According to rev-vdW-DF2, two-layer SnS2 in antiparallel alignment with one layer translated half the way from AbC AcB to AbC BaC stacking (stacking order: bottom → top, anions: uppercase, applied field: D/ε0 out of plane, positive direction: up, geometry: fixed) (remark: not checked against measurements) has an energy relative to AbC AcB stacking in an applied field of -2 V/nm of 18.98 meV per unit cell, an energy relative to AbC AcB stacking in an applied field of -1 V/nm of 19.11 meV per unit cell, an energy relative to AbC AcB stacking in an applied field of -0.4 V/nm of 19.19 meV per unit cell, an energy relative to AbC AcB stacking in an applied field of 0 V/nm of 19.23 meV per unit cell, an energy relative to AbC AcB stacking in an applied field of 0.4 V/nm of 19.28 meV per unit cell and an energy relative to AbC AcB stacking in an applied field of 1 V/nm of 19.35 meV per unit cell. According to rev-vdW-DF2, two-layer ZrSe2 in antiparallel alignment with one layer translated half the way from AbC AcB to AbC BaC stacking (stacking order: bottom → top, anions: uppercase, applied field: D/ε0 out of plane, positive direction: up, geometry: fixed) (remark: not checked against measurements) has an energy relative to AbC AcB stacking in an applied field of -2 V/nm of 11.79 meV per unit cell, an energy relative to AbC AcB stacking in an applied field of -1 V/nm of 12.49 meV per unit cell, an energy relative to AbC AcB stacking in an applied field of -0.4 V/nm of 12.87 meV per unit cell, an energy relative to AbC AcB stacking in an applied field of 0 V/nm of 13.12 meV per unit cell, an energy relative to AbC AcB stacking in an applied field of 0.4 V/nm of 13.36 meV per unit cell and an energy relative to AbC AcB stacking in an applied field of 1 V/nm of 13.70 meV per unit cell. According to DFT (LDA), two-layer PtS2 in antiparallel alignment with one layer translated half the way from AbC AcB to AbC BaC stacking (stacking order: bottom → top, anions: uppercase, applied field: D/ε0 out of plane, positive direction: up, geometry: fixed) (remark: not checked against measurements) has an energy relative to AbC AcB stacking in an applied field of -2 V/nm of 28.30 meV per unit cell, an energy relative to AbC AcB stacking in an applied field of -1 V/nm of 29.20 meV per unit cell, an energy relative to AbC AcB stacking in an applied field of -0.4 V/nm of 29.72 meV per unit cell, an energy relative to AbC AcB stacking in an applied field of 0 V/nm of 30.05 meV per unit cell, an energy relative to AbC AcB stacking in an applied field of 0.4 V/nm of 30.38 meV per unit cell and an energy relative to AbC AcB stacking in an applied field of 1 V/nm of 30.86 meV per unit cell.